Rh at the [1-10] Σ19 (116) symmetric tilt grain boundary in bcc Mo, solute swapped for a Mo atom 1.6 Å from the plane of the boundary, one per 0.61 nm² of boundary area / r²SCAN (remark: this method missed its lab check) / segregation energy from a substitutional site in bulk Mo (negative if bound) -0.83 eV
4H-SiC (P63mc, No. 186), beryllium–scandium defect pair (Be(Si)–Sc(Si)), 4H polytype, charge 0, spin 1/2, on the quasi-cubic site of Si and the quasi-cubic site of Si, about C1 symmetry, nucleus: Sc with 5 C at 2.12 to 2.91 Å, part of the defect, 3.79 Å from the atom with the most spin / PBEsol on HSE06 geometries (remark: transition-metal guests' couplings missed their lab check) / isotropic ⁴⁵Sc hyperfine coupling a 11.1 MHz / axial ⁴⁵Sc hyperfine coupling b (A∥ = a + 2b) 11.5 MHz
the reaction SiH2C(CH3)(NCH3)2* → Me-amd* + SiH2* on Ni/Si-terminated NiSi(010) (axes b < a < c), Me-amd: N,N'-dimethylacetamidinate / optB88-vdW//rev-vdW-DF2 (remark: the same calculation in rev-vdW-DF2 missed its lab check) / activation barrier from the adsorbed reactant 0.33 eV
hexagonal Ti5Si3 (P63/mcm, No. 193), nitrogen trapped by the silicon vacancy, nearest neighbors of N: 4 Ti / r²SCAN (remark: rough, from a coarse k-mesh) / relaxation volume -8.8 Å³
rutile SnO2 (P42/mnm, No. 136), chromium-for-tin substitution (Cr(Sn)), charge +2, spin 1, about C2v symmetry, nucleus: Sn with 6 O at 2.02 to 2.21 Å, 4.08 Å from the atom with the most spin, mean of 2 alike / PBEsol on HSE06 geometries / net spin on the atom (in its Voronoi cell) -0.006 electrons
adsorbate-free rutile-type TiO2(110), ordered monolayer of the thiol C11H25NS (R-SH → RS* + H*, R = 11-aminoundecyl, H* on a surface anion), molecules packed at 5.23 per nm², 2 to a cell / rev-vdW-DF2 (remark: not checked against measurements; sensitive to the slab's thickness; not every molecule is bonded to the surface; protons moved, so the layer isn't quite the equation's product) / reaction energy per molecule (from the uncoated surface and the gas, negative if favourable) -1.60 eV / reaction energy per area (from the uncoated surface and the gas, negative if favourable) -8.3 eV/nm²
(0001) surface of α-quartz SiO2, originally bare and siloxane-terminated, then dosed with 3.5 HCl per nm², recoil ejection of OH from the surface, center-of-mass impulse on OH along the outward normal, with its O atom 0.72 Å below the highest atom and 1 O-Si bond to the substrate, cell area 1.44 nm², T = 0 K / r2SCAN+rVV10 on r2SCAN geometries (remark: not checked against measurements) / frozen-atom removal energy (to take neutral OH far away with every atom frozen) 6.00 eV
amorphous In-Ga-Zn-O (In:Ga:Zn = 3:2:1), O atom (neighbours Ga at 1.87 Å (which has 4 O), Zn at 1.95 Å (4 O), In at 2.07 Å (4 O); 3.2 Å from the defect) at an O vacancy (charge +2; the missing O was bonded to 1 In and 2 Ga; nearest metals In at 1.9 Å, Ga at 2.2 Å, Ga at 2.7 Å, Ga at 3.4 Å and Ga at 3.5 Å), 1 eV broadening applied, energy calibrant: measured ZnO peak / r2SCAN with half a core hole (remark: such values missed their lab check; a learned potential made the glass; includes a lasting rearrangement of the glass) / onset of the O K-edge absorption (where the cross-section reaches 0.25 Mb) 532.30 eV / centroid of the O K-edge absorption (over 528 to 548 eV) 538.67 eV / peak energy of the O K-edge absorption (1st of 3 peaks) 535.3 eV / peak energy of the O K-edge absorption (2nd of 3 peaks) 544.4 eV / peak energy of the O K-edge absorption (3rd of 3 peaks) 547.3 eV
reaction Ru(C6H6)(chd)* → Ru(cyclo[CH2CHCHCHCHCH])(C6H6)* + H* on Ru(10-15) precovered with 5.9 NH per nm², 1.69 nm² cell, chd: 1,3-cyclohexadiene / harmonic transition-state theory on r2SCAN+rVV10//rev-vdW-DF2 (remark: the same calculation in rev-vdW-DF2 missed its lab check on clean surfaces' barriers; the layer rearranges into a higher form than its reference, and a lower one may exist; the barrier may be far too high, as the path may not begin at the reactant's lowest pose; the search may have missed a lower arrangement of the layer; DFT didn't follow the whole path; may be too fast, as any rise to the separated fragments isn't counted) / log10 of the forward rate constant in s⁻¹ (200 °C) 3.7 / log10 of the forward rate constant in s⁻¹ (300 °C) 5.2 / log10 of the forward rate constant in s⁻¹ (400 °C) 6.3
amorphous In-Ga-Zn-O (In:Ga:Zn = 2:1:1), O atom (bonded to 2 In and 1 Zn; 2.60 Å from the defect) at an O vacancy holding one H (charge -1; as H on metal; the missing O was bonded to 2 In and 1 Ga; nearest metals In at 2.0 Å, In at 2.1 Å, Ga at 2.1 Å, Zn at 2.7 Å and Zn at 3.2 Å) / HSE06 on r2SCAN geometries (remark: such values missed their lab check; a learned potential made the glass; it may ionize in a larger cell; metals trap two of the electrons, and in HSE06 such forms are almost never as stable as charge +1) / quadrupole coupling C_Q of ¹⁷O 5.14 MHz
perovskite-phase CaTiO3 with La occupying 1 of the Ca sites and Ga occupying 1 of the Ti sites in 8 formula units, SQS, no configurational averaging, zero stress, space group: P1, pseudocubic axes: a ≤ b ≤ c / PBEsol (remark: not checked against measurements; the perovskite cell's tilts and polarity may come from its cation order) / mean bond angle at the anions that join octahedra 154.4 degrees / largest deviation of a cell angle from 90° 1.0 degrees
cubic ordered Ga0.875Al0.125As (F-43m, No. 216), barium-for-gallium substitution (Ba(Ga)), site 24g of an ordered alloy, 4 As neighbours, ⟨d⟩ = 2.46 Å / DD-RSH-CAM / distance from the Ba atom to its nearest neighbour, As (charge +1) 2.90 Å / displacement of the Ba atom from the lattice site (charge +1) 1.16 Å / distance from the Ba atom to its nearest neighbour, As (charge 0) 2.93 Å / displacement of the Ba atom from the lattice site (charge 0) 1.00 Å / distance from the Ba atom to its nearest neighbour, As (charge -1) 2.94 Å / displacement of the Ba atom from the lattice site (charge -1) 0.94 Å